Computed values

## AlSiYZn₂ in Imm2, no. 44
HSE results
electronic DOS in a window of about ±0.2 eV centered on the Fermi energy: 0.255 states/eV per atom

## CuNb₄ in Fmmm, no. 69, same cell size and shape as Nb₄Au
r²SCAN results
electronic DOS in a window of about ±0.2 eV centered on the Fermi energy: 0.944 states/eV per atom

## Ir₃Zn in Pmmm, no. 47
r2SCAN+SOC results
electronic DOS in a window of about ±0.2 eV centered on the Fermi energy: 0.804 states/eV per atom
average electron speed at the Fermi level: 3.395 10⁵ m/s

## GeHf₂ in I4/mcm, no. 140, +3% [001]/[110] shear strain
TASK results
electronic DOS in a window of about ±0.2 eV centered on the Fermi energy: 0.276 states/eV per atom

## C15 Cr₂Ti, biaxial ε∥ = -3%, (001) plane
HSEsol results
electronic DOS in a window of about ±0.2 eV centered on the Fermi energy: 0.340 states/eV per atom
strain-induced change in total energy: 23.99 meV/atom
direction-averaged in-plane stress σip (positive for tension): -10.77 GPa

## CGaGd₃ in Pm3̄m, no. 221
r²SCAN results
electronic DOS in a window of about ±0.2 eV centered on the Fermi energy: 0.455 states/eV per atom
spin polarisation of the electronic states near the Fermi level: -28.36 %
maximum site-projected spin moment: 6.827 μ_B

## AlB₃P₂Sb₂ in Cmm2, no. 35, external pressure of 6 GPa
GGA-PBEsol results
electronic DOS in a window of about ±0.2 eV centered on the Fermi energy: 0.074 states/eV per atom

## Ba2IrPdO6 in Fm-3m, on the lattice of Ba2IrNiO6
r²SCAN results
electronic DOS in a window of about ±0.2 eV centered on the Fermi energy: 0.379 states/eV per atom